Q: What does DFT-r2SCAN give for Ti3Ni2Ga3 (P-62m) (on the lattice of Ti3Ru2Ga3)?
A: The N(E) within ~0.2 eV of EF is 0.846 states/eV per atom.

Task: estimate the PET-MAD-S 1.6 (machine-learned potential) result for Zr₂C (P3̄m1).
Answer: volume 17.9 Å³ per atom

Q: What does DFT-r2SCAN give for BaLaFe2O5 (P4/mmm) (spins alternating (001) planes)?
A: The net spin moment is 0.03 μB per atom.

Q: What does DFT-PBEsol give for Cu₃Pt₂Co (Pmmm) (biaxially strained by +1% in the (001) plane)?
A: The maximum first-shell bond length around copper is 2.703 Å and the lattice strain perpendicular to the (001) planes is -0.824 %.

Task: estimate the PBEsol+DMFT result for ordered Cs₀.₅Rb₀.₅CuF₃ (I422) (external pressure of 6 GPa).
Answer: maximum dynamically screened moment of a d shell in the paramagnetic state 0.957 μB and highest instantaneous on-site magnetic moment of the d electrons 0.981 μB

Task: estimate the MACE-MPA-0 (machine-learned potential) result for Pd₇Zr₂ (C2/m).
Answer: formation energy -0.57 eV/atom

Task: estimate the DFT-r2SCAN result for Ti2CoPd2Si4 (P-3m1) (+0.8% uniaxial strain along [11-20]).
Answer: volume 15.4 Å³ per atom

Task: estimate the Stillinger-Weber (force field) result for ordered Cd₀.₆₂₅Zn₀.₃₇₅S₀.₈₇₅Te₀.₁₂₅ (Cm).
Answer: volume 23.9 Å³ per atom